Computed values

Crystal  Symmetry  System  Theory  Remark  Result
Sn2HgCdCu4Se4Te4  Amm2  constrained to the Cu4ZnHgSn2Se4Te4 lattice  hybrid DFT (HSE06)  -  calculated energy band gap 0.34 eV
Zn3Hg2SSe4  R3m  -  MACE-MPA-0 (machine-learned potential)  -  mean atomic volume 25.7 A^3/atom
CdUCa2O6  Fm-3m  -  DFT (PBEsol)  -  mean atomic volume 15.0 A^3/atom
In2Sc2P3F3  C2  -  PET-MAD-S 1.6 (machine-learned potential)  without LO-TO splitting  maximum zone-center phonon frequency (no LO-TO splitting) 443 cm⁻¹
FeTl2F5  P4/mmm  -  hybrid DFT (HSE06)  -  E_f -2.27 eV per atom
ScMnPd6  P4/mmm  -  DFT (r2SCAN)  -  E_f -0.62 eV per atom
Sr3Mn2O5  Immm  -  DFT (r2SCAN)  -  density of electronic states g(E) within roughly 0.2 eV on either side of the Fermi level 0.132 states/eV per atom; spin polarization near the Fermi level 12.35 %; maximum local spin moment 3.398 μB
C11H15CuCl2N2O2  P1  -  DD-PBE0  -  calculated minimum direct band gap 2.589 eV
Ga2AlAs3  I-4m2  +1.2% biaxial strain in the (001) plane  HSE06@PBE  -  calculated energy band gap 1.43 eV
CuAu2  Cmcm  -  WC  -  density of electronic states g(E) within roughly 0.4 eV on either side of the Fermi level 0.291 states/eV per atom
Al2NbW3N2  P3m1  -  PBEsol+DMFT  -  largest local d moment surviving at long times in the paramagnet 0.145 μB; highest instantaneous on-site magnetic moment of the d electrons 1.690 μB; effective mass enhancement 1.024
ZnPb2O2Cl2  C2/m  -  r²SCAN+rVV10  -  E_f -1.51 eV per atom
Li3PSe4  Pmn21  (010) in-plane biaxial strain of -2.4%  HISS  doubtful  directionally averaged hole effective mass (harmonic mean) 1.261 mₑ
ZnCr  P4/nmm  -  DFT (PBEsol)  -  mean atomic volume 12.5 A^3/atom
V2CSb  P63/mmc  (0001) in-plane biaxial strain of +1.5%  HISS+SOC  -  calculated energy band gap 0.00 eV
PdLaSi2  Cmcm  (001) in-plane biaxial strain of +2.25%  hybrid DFT (HSE06)  -  strain energy per atom 9.885 meV atom⁻¹; average in-plane normal stress (+ tensile, − compressive) 3.540 GPa
NiPd3Co2  C2/m  -  DFT (PBEsol)  -  average distance from the Co site to its 12 nearest neighbors 2.616 angstrom
CoNi  R-3m  -  DFT (PBEsol)  -  mean atomic volume 10.4 A^3/atom
MgTi3Ru4  R-3m  +2% biaxial strain in the (0001) plane, other dimensions held  PET-OMat-S (machine-learned potential)  -  strain energy per atom 14.14 meV atom⁻¹; average in-plane normal stress (+ tensile, − compressive) 7.356 GPa
InBiO3  Pnma  -  PBEsol+D3  -  E_f -1.47 eV per atom
MgSn3N4  Pm-3m  -  DFT (PBEsol)  -  bulk modulus K 163 GPa
Zn2Rh4Sc2B  I4/mmm  -  MACE-MPA-0 (machine-learned potential)  -  bulk modulus K 151 GPa
Ga4YLaCa2Si4  C2/m  constrained to the Ca2LaYAl4Si4 lattice  DFT (PBEsol)  -  density of electronic states g(E) within roughly 0.4 eV on either side of the Fermi level 0.413 states/eV per atom
Au2Cs3I  C2/m  atomic ordering with C2/m symmetry  DFT (r2SCAN)  -  mean atomic volume 52.0 A^3/atom
IrSbTe  Pmn21  on the lattice of IrAsTe  DFT (r2SCAN)  -  θD from elastic constants 336.4 K
Mg2CaSrNa2Si2N6  C2  -  hybrid DFT (HSE06)  -  calculated energy band gap 3.70 eV
Ti2ZrC3  Immm  [100], [001] shear strain component = +3.6%  MS2  -  calculated energy band gap 0.00 eV
CdCaBaSb2  Cmc21  +3% uniaxial strain parallel to [100]  hybrid DFT (HSE06)  -  maximum first-shell Ca–neighbour separation r_max 3.454 angstrom; strain averaged over the two transverse directions -0.913 %
AlCo2Si  Fm-3m  alternating spin-up and spin-down (001) planes  OFR2  -  mean atomic volume 10.7 A^3/atom
Ge2Bi2Se5  -  two-dimensional crystal, in-plane strain: +1%, biaxial  DFT (r2SCAN)  -  IP 5.69 eV
Mg6GeO8  Fm-3m  +0.8% biaxial strain in the (001) plane  rigid-ion Morse (force field)  -  mean atomic volume 10.2 A^3/atom
beta2-UNa2F6  -  -  SevenNet-0 (machine-learned potential)  -  bulk modulus K 43 GPa